Calculated properties

Cs2AsSe2 (No. 14) by r2SCAN+rVV10 → bulk modulus 14 GPa
CsKIn2Sb2Te2 (P-1) by r2SCAN+rVV10 → bulk modulus 17 GPa
Ga2Mo4C3 (No. 187) by r²SCAN → bulk modulus 236 GPa
post-perovskite PtCaO3 by r2SCAN+rVV10 → bulk modulus 176 GPa
Mo3NbB4 (No. 8) by r²SCAN → bulk modulus 309 GPa
InTaRh2 (No. 139) by r²SCAN → bulk modulus 222 GPa
H6O13N4 (No. 4) by r2SCAN+rVV10 → bulk modulus 13 GPa
MgKSb (No. 129) by r²SCAN → bulk modulus 25 GPa
Hf3Rb4Te8 (No. 166) by r2SCAN+rVV10 → bulk modulus 32 GPa
ScBaKPoO6 (No. 129) by r²SCAN → bulk modulus 131 GPa
PtNi2Se4 (No. 166) by r²SCAN → bulk modulus 50 GPa
orthorhombic KH2PO4 by r²SCAN → bulk modulus 29 GPa [lab value: KH2PO4 (tetragonal, I-42d): bulk modulus = 26.7 GPa (single crystal, 293 K, Reuss value from single-crystal elastic constants)]